DFT results

When the (11-20) surface plane of francium ruthenium fluoride (FrRuF$_6$) [R-3m] (film 12.2 angstroms in thickness) is calculated with DFT-r2SCAN, the electron affinity (EA) is 6.23 eV.
When EuFCl(100) [P4/nmm] (film 10.1 angstroms in thickness) is calculated with DFT-r2SCAN, the electron affinity (EA) is 1.33 eV.
We ran HSEsol on ordered Cd$_{0.5}$Hg$_{0.5}$S(10-10) [R-3m] (film 5.9 angstroms in thickness) and found that its electron affinity (EA) is 3.88 eV.
When a thin (11-20)-oriented layer of ordered InP$_{0.75}$Sb$_{0.25}$ (roughly 11 Å in thickness, corresponding to a {110} face of the cubic parent) is calculated with DFT-PBEsol, the electron affinity (EA) is 4.14 eV.